Simulation summary

Calculations on Sb replacing Si at the (101) twin boundary in NiSi with the MnP structure (replacing the least crowded silicon atom, one solute atom for every 1.01 nm²) with r2SCAN (remark: not checked against measurements) yield a segregation energy from a substitutional site in bulk NiSi (negative if bound) of -0.76 eV.